DFT results

compound & symmetry & case & functional & remark & result \\
\hline
half-Heusler TaRuSb & - & - & TASK & - & calculated smallest direct gap 2.367 eV \\
tetragonal InGa2Sb3 & I-4m2 & 3 GPa & DFT (r2SCAN) & - & volume 29.3 Å³ per atom \\
Au2Cu2Sn & I4mm & - & hybrid DFT (HSE06) & - & calculated band gap 0.00 eV \\
hexagonal CsAlSi & P-6m2 & - & DFT (PBEsol) & - & lowest optical phonon at the zone centre (negative if imaginary) 70.79 cm⁻¹ \\
trigonal MgCd3S3Se & P3m1 & 4 GPa & optB88-vdW & - & volume 24.6 Å³ per atom \\
SiSe2 & I-42d & - & DSH & - & calculated smallest direct gap 3.710 eV \\
monoclinic MnRuBi4 & P2/m & - & DFT (r2SCAN) & not the ground state & net moment 0.69 μB per atom \\
hexagonal Ni2SnSb & P-6m2 & - & PBEsol+DMFT & - & largest lasting moment of a d shell in the paramagnet 0.061 μB; largest instantaneous moment of a d shell 0.964 μB; mass enhancement of the quasiparticles 1.232 \\
monoclinic CsK2Na2H5 & C2/m & - & rev-vdW-DF2 & doubtful: it includes the strain energy of another functional's geometry & energy of formation -0.20 eV per atom \\
tetragonal AgAlO2 (silver aluminate) & I-42d & - & hybrid DFT (HSE06) & - & calculated smallest direct gap 2.640 eV \\
trigonal RbMgSbBr6 & P312 & - & PET-OMat-S (machine-learned potential) & - & shear modulus (Hill average) 4.70 GPa; Young's modulus (Hill average) 12.44 GPa; elastic constant C11 24.77 GPa; elastic constant C12 13.06 GPa; elastic constant C13 7.75 GPa; elastic constant C33 11.04 GPa \\
tetragonal barium tungstate & - & biaxial ε∥ = -2%, (001) plane & GW (G₀W₀@HSE06) & - & calculated smallest direct gap 7.621 eV \\